DFT results

r2SCAN predicts that o-lutetium manganite has a formation energy of -3.0 eV/atom.
r2SCAN+rVV10 predicts that trigonal Nb2AlScTe6 (P3m1) has a density of 6.04 g/cm³, an energy above competing phases of 60 meV/atom, a cohesive energy of 4.38 eV/atom and a states at Fermi level of 0.11 per eV per atom.
r2SCAN+rVV10 gives VAu5BeSb3 (Pmm2) a density of 12.02 g/cm³, an energy above competing phases of 67 meV/atom, a cohesive energy of 3.68 eV/atom and a states at Fermi level of 0.36 per eV per atom.
r2SCAN predicts that monoclinic Li4O3 (C2/m) has a computed least direct gap of 4.21 eV.
HSE06 predicts that monoclinic SnGaCa2N3 (P2_1/m) has a formation energy of -0.6 eV/atom.
r2SCAN+U gives tetragonal MnCs2F5 (P4/mmm) a largest atomic moment of 3.29 μB, a magnetisation of 0.00 T and a lead of parallel spins over the best other order of -38 meV per magnetic atom.
r2SCAN predicts that orthorhombic AuVHf2 (Pmma) has a largest atomic moment of 1.75 μB, a magnetisation of 0.00 T, a size of the spin polarisation at Fermi level of 0.00 % and a lead of parallel spins over the best other order of -127 meV per magnetic atom.
r2SCAN predicts that cubic Sc3CuO6 (Ia-3) has a formation energy of -3.0 eV/atom.
r2SCAN predicts that triclinic ordered Sn0.6Ge0.4 (P-1) has a formation energy of 0.0 eV/atom.
r2SCAN gives rhombohedral Cr2ScN2 (R-3m) (no spin) a density of 5.84 g/cm³, a cohesive energy of 4.94 eV/atom and a states at Fermi level of 0.835 per eV per atom.
r2SCAN gives orthorhombic Na5BO4 (130) (I222) a surface energy of 0.6 J/m2.
r2SCAN predicts that K2NiF4-type HfSr2O4 has a formation energy of -3.4 eV/atom.
r2SCAN gives Ag3Ni2O6 (C2/m) a shear modulus of 32 GPa and a Young's modulus of 88 GPa.
r2SCAN+U gives LiCaFeF6 (P-31c) a formation energy of -3.3 eV/atom.
r2SCAN predicts that rhombohedral Ba2PF (R-3m) has a computed band gap of 1.3 eV.
r2SCAN gives cubic NiBaTe3 (Pm-3m) a density of 6.60 g/cm³, an energy above competing phases of 264 meV/atom, a cohesive energy of 3.42 eV/atom and a states at Fermi level of 0.67 per eV per atom.
r2SCAN predicts that rhombohedral GaZnN2 (R3m) has a formation energy of -0.3 eV/atom.
r2SCAN+rVV10 predicts that monoclinic SnGaAg3O5 (C2/m) has a net magnetic moment of 0.0 μB/atom.
r2SCAN+U predicts that orthorhombic W2TiO6 (Pbcn) has a net magnetic moment of 0.0 μB/atom.
r2SCAN+U gives monoclinic PtNi2CuO5 (P2/m) a volume of 11 Å³/atom.
r2SCAN predicts that monoclinic GaBi3Te6 (P2_1/c) has a formation energy of -0.3 eV/atom.
r2SCAN+U predicts that triclinic WMn2O5 (P-1) has a density of 6.19 g/cm³ and an energy above competing phases of 83 meV/atom.
r2SCAN gives cubic Ru2FeSc (Fm-3m) a net magnetic moment of 0.0 μB/atom.
r2SCAN gives Zr3SiC2 (P63/mmc) a volume of 15 Å³/atom.